Computed values

Calculations on interstitial As in BaSr2As2 (P-3m1) (in the growth that favours it most) with r2SCAN+rVV10 with HSE06 band edges yield a defect formation energy with E_F halfway between the VBM and CBM of 2.28 eV.

Calculations on hydrogen in an interstitial position (Hᵢ) in orthorhombic ordered Hg₀.₂₅Zn₀.₇₅Se (Pmn2₁, orthorhombic) (at the allowed chemical potentials that minimize its formation energy) with r2SCAN+rVV10 with HSE06 band edges yield a defect formation energy with E_F halfway between the VBM and CBM of 1.56 eV.

Calculations on selenium-site iodine (ISe) in monoclinic SbSe₂ (C2/m, monoclinic) (4i site, fractional coordinates 0.35, 0, 0.4, growth regime where this defect forms most readily) with r2SCAN+rVV10 with HSE06 band edges (remark: further charges may be stable) yield a defect formation energy with E_F halfway between the VBM and CBM of 1.47 eV.

Calculations on a sulfur vacancy defect (VS) in tetragonal Cd₅OS₄ (I4̄m2, tetragonal) (4f position, fractional coordinates 0, 0.5, 0.05, optimal growth conditions for forming this defect) with r2SCAN with HSE06 band edges (remark: further charges may be stable) yield a defect formation energy with E_F halfway between the VBM and CBM of 0.35 eV.